r²SCAN predicts that CaPt₃In₂ (P6/mmm) has a formation energy of -0.72 eV per atom.

r²SCAN predicts that La3Zn3Al2 (Cmcm) has a formation energy of -0.43 eV per atom.

r2SCAN+rVV10 gives CsYCdSe₃ (Cmcm) a formation energy of -1.61 eV per atom.

r2SCAN+rVV10 gives BaAg₅Se₄ (Immm) a formation energy of -0.49 eV per atom.

r²SCAN gives D022 TiAl₃ a formation energy of -0.43 eV per atom. In experiments on TiAl3 (I4/mmm), the formation enthalpy is -34 kcal/mol, or -0.369 eV/atom.

r²SCAN predicts that CaMgSn (P4/nmm) has a formation energy of -0.63 eV per atom.

r²SCAN predicts that Zr2NbGa (P4/mmm) has a formation energy of -0.29 eV per atom.

r2SCAN+U predicts that Rb₃Cu₂FeCl₉ (P3̄m1) has a formation energy of -1.44 eV per atom.

r²SCAN gives La₂Pd₆Sb (C2/m) a formation energy of -0.81 eV per atom.

r2SCAN+rVV10 predicts that SrZn₂Bi₂ (I4/mmm) has a formation energy of -0.34 eV per atom.

r2SCAN+U+rVV10 gives In₂CrF₅ (C2/m) a formation energy of -2.41 eV per atom.

r2SCAN+rVV10 gives BiHg4S2Cl5 (P21) a formation energy of -0.76 eV per atom.

r²SCAN predicts that CaMnCoGe₂ (I4̄m2) has a formation energy of -0.42 eV per atom.

r²SCAN predicts that MgAu2In (Fm-3m) has a formation energy of -0.41 eV per atom.

r2SCAN+U predicts that BaIn₂CrF₈ (P1̄) has a formation energy of -2.97 eV per atom.

r²SCAN gives RbRhF₄ (I4/mcm) a formation energy of -2.26 eV per atom.